Calculated properties

| Compound | Case | Theory | Remark | Reverse activation energy from the adsorbed products [eV] |
|---|---|---|---|---|
| otherwise H-passivated Si(001)-2×1 surface with non-rebonded SB steps | reaction CH3* + H* → CH4(g) (recombinative desorption) at two neighbouring atoms of a step's edge (Si-CH3 and Si-H), surface cell area 4.73 nm² | r²SCAN+rVV10 | this method missed its lab check on barriers; a spin crossing wasn't calculated; a state with two lone dangling bonds may have a lower, spin-polarized form; its electronic state is in doubt | 1.18 |